Relaxed structures from a DFT study of the reaction C4H11OSi* → CH2* + C3H9OSi* at a full inhibitor layer of methoxytrimethylsilane (bound by SiMe3(OMe) → SiC4H11O* + ½ H2; 2.5 per nm²) on bare Ru(0001)

They can include metastable forms and reference structures, such as a clean host or a free molecule. Learned potentials proposed many of the starting structures, and made any amorphous part.

A slab (C16H44O4Ru100Si4), relaxed in r2SCAN+rVV10 with the first 50 atoms held:
168
Lattice="13.485 0 0 -6.7425 11.6784 0 0 0 27.5" pbc="T T F"
Ru 0 1.557 6
Ru 2.697 1.557 6
Ru 5.394 1.557 6
Ru 8.091 1.557 6
Ru 10.788 1.557 6
Ru -1.349 3.893 6
Ru 1.348 3.893 6
Ru 4.045 3.893 6
Ru 6.742 3.893 6
Ru 9.439 3.893 6
Ru -2.697 6.229 6
Ru 0 6.229 6
Ru 2.697 6.229 6
Ru 5.394 6.229 6
Ru 8.091 6.229 6
Ru -4.046 8.564 6
Ru -1.349 8.564 6
Ru 1.348 8.564 6
Ru 4.045 8.564 6
Ru 6.742 8.564 6
Ru -5.394 10.9 6
Ru -2.697 10.9 6
Ru 0 10.9 6
Ru 2.697 10.9 6
Ru 5.394 10.9 6
Ru 1.348 0.779 8.126
Ru 4.045 0.779 8.126
Ru 6.742 0.779 8.126
Ru 9.439 0.779 8.126
Ru 12.136 0.779 8.126
Ru 0 3.114 8.126
Ru 2.697 3.114 8.126
Ru 5.394 3.114 8.126
Ru 8.091 3.114 8.126
Ru 10.788 3.114 8.126
Ru -1.349 5.45 8.126
Ru 1.348 5.45 8.126
Ru 4.045 5.45 8.126
Ru 6.742 5.45 8.126
Ru 9.439 5.45 8.126
Ru -2.697 7.786 8.126
Ru 0 7.786 8.126
Ru 2.697 7.786 8.126
Ru 5.394 7.786 8.126
Ru 8.091 7.786 8.126
Ru -4.046 10.121 8.126
Ru -1.349 10.121 8.126
Ru 1.348 10.121 8.126
Ru 4.045 10.121 8.126
Ru 6.742 10.121 8.126
Ru 8.065 1.546 10.209
Ru 5.393 1.559 10.241
Ru 4.045 3.882 10.241
Ru 6.745 3.893 10.246
Ru -2.7 6.229 10.228
Ru -0.01 6.234 10.25
Ru 2.693 6.24 10.239
Ru 8.109 6.227 10.195
Ru -5.385 10.911 10.231
Ru 0.009 10.908 10.229
Ru 5.385 10.906 10.243
Ru 0.003 1.553 10.262
Ru 2.706 1.555 10.269
Ru 10.783 1.555 10.27
Ru -1.355 3.903 10.257
Ru 1.351 3.888 10.258
Ru 9.444 3.894 10.258
Ru 5.412 6.236 10.253
Ru 6.747 8.547 10.251
Ru -4.048 8.553 10.264
Ru -1.351 8.561 10.263
Ru 1.349 8.556 10.255
Ru 4.045 8.566 10.265
Ru -2.694 10.893 10.263
Ru 2.705 10.914 10.261
Ru 4.063 0.734 12.346
Ru 1.368 0.795 12.282
Ru 12.18 0.761 12.338
Ru -0.001 3.107 12.291
Ru 2.669 3.077 12.308
Ru 8.106 3.116 12.325
Ru 10.779 3.16 12.31
Ru 1.338 5.444 12.287
Ru 6.722 5.419 12.328
Ru 4.054 5.469 12.294
Ru 9.423 5.458 12.284
Ru -2.694 7.755 12.292
Ru -0.004 7.833 12.348
Ru 2.698 7.823 12.284
Ru 5.364 7.804 12.345
Ru 8.088 7.809 12.344
Ru -4.026 10.085 12.302
Ru -1.328 10.126 12.277
Ru 1.37 10.105 12.288
Ru 4.016 10.109 12.296
Ru 6.769 10.114 12.272
Ru 6.736 0.762 12.358
Ru -1.31 5.436 12.351
Ru 9.483 0.764 12.505
Ru 5.331 3.16 12.516
C 8.021 1.484 13.762
C 5.488 4.763 13.827
H 8.093 2.663 14.053
C -0.075 5.016 14.094
H 4.446 5.275 14.079
C 7.869 9.095 14.079
H 1.072 5.176 14.163
H 7.163 10.01 14.152
O 12.13 0.55 14.536
H -0.184 4.003 14.53
H -4.667 9.493 14.495
O 4.356 0.736 14.55
O 0.057 7.732 14.617
Si 10.443 0.915 14.653
Si 4.678 2.426 14.662
H 2.205 3.06 14.707
O 5.45 7.844 14.662
H 7.771 1.136 14.771
H 5.93 4.8 14.827
H 3.441 7.48 14.842
H 10.817 3.416 14.882
H 0.926 9.557 14.955
H 0.596 0.538 15.117
H -2.889 6.833 15.057
H 8.051 5.877 15.193
H -0.838 9.522 15.159
H -0.218 2.093 15.348
C 0.088 8.965 15.335
H -2.884 10.594 15.322
C -0.345 1.009 15.414
C 3.067 3.118 15.391
Si -0.49 6.315 15.357
Si 6.96 8.11 15.373
H 2.586 0.148 15.462
C 10.453 2.6 15.524
C 4.321 7.554 15.488
C -3.078 11.652 15.52
H 3.263 10.338 15.574
H 3.184 4.166 15.677
H 9.448 2.883 15.844
H 6.841 3.006 15.853
C -2.257 6.51 15.891
C 7.71 6.529 16.001
H 4.46 6.601 16.01
C 3.141 11.352 15.961
C 5.895 2.531 16.121
H -2.658 5.555 16.246
H 4.165 8.351 16.219
H 2.091 11.482 16.233
H 2.791 2.555 16.291
H 12.899 0.731 16.446
H 11.088 2.569 16.416
H 0.225 8.782 16.405
H 4.021 0.229 16.523
H 6.125 1.533 16.505
H 6.978 5.987 16.609
H 1.646 6.176 16.606
H 8.561 6.754 16.648
H 5.976 10.042 16.574
H -2.337 7.236 16.707
H 5.458 3.108 16.942
C 0.59 6.068 16.87
C 6.636 9.216 16.853
H 3.736 11.454 16.876
H 7.576 9.646 17.21
H 0.454 5.056 17.262
H 0.366 6.763 17.683
H 6.18 8.684 17.692
